DFT results

PBEsol on r2SCAN+rVV10 geometries gives a free-standing (111) slab of polar orthorhombic (Pca21) HfO2 with 6 cation layers (polar axis c, with 1 × (OH⁻ added on the positive face and H⁺ added on the negative face), doped with 1 Ti for Hf per 45 Å² cell, dopants in the middle layers) (remark: not checked against measurements) a solution energy (taking up rutile TiO2 and giving off monoclinic HfO2) of 0.348 eV per Ti.
r2SCAN on r2SCAN+rVV10 geometries gives a free-standing (010) slab of polar orthorhombic (Pca21) Hf0.5Zr0.5O2 with 6 cation layers (polar axis c, Hf and Zr in alternate planes, 2×1 cell, bare, doped with 1 Ti for Hf per 53 Å² cell, dopants in the middle layers) (remark: not checked against measurements) a solution energy (taking up rutile TiO2 and giving off monoclinic HfO2) of 0.017 eV per Ti and a magnitude of the change on doping in the vacuum-level step of 0.20 eV.